DFT results

When carbonyl sulfide [R3m] (at 1.5 GPa) is calculated with r²SCAN+rVV10, the effective mass of electrons is 1.43 m_0.
When ScInTa2O8 [P2] is calculated with vdW-DF, the effective mass of electrons is 1.38 m_0.
When C6Cl2N2S4 [P21/c] (+2.4% biaxial strain in the (001) plane, other dimensions held) is calculated with LDA (remark: doubtful), the effective mass of electrons is 1.96 m_0.
When Sr4Ga6O12S [I-43m] is calculated with GGA-PBEsol, the effective mass of electrons is 0.41 m_0.
We ran PBEsol+U on AuScSe2 [P3m1] and found that its effective mass of electrons is 0.17 m_0.
When fcc Xe [Fm-3m] is calculated with r²SCAN+D3(BJ), the effective mass of electrons is 0.40 m_0.
When Ba3Sb2P [P-62m] is calculated with r²SCAN, the effective mass of electrons is 0.19 m_0.
When Zr3GeO8 [I-42m] is calculated with GLLB-SC (remark: doubtful), the effective mass of electrons is 1.43 m_0.